crystal & symmetry & theory & minimum optical phonon frequency ω$_{min}$ at the Γ point (imaginary modes negative) [cm^-1] \\
\hline
PtNiGeSi & Pmc2$_{1}$ & MACE-MPA-0 (machine-learned potential) & 76.11 \\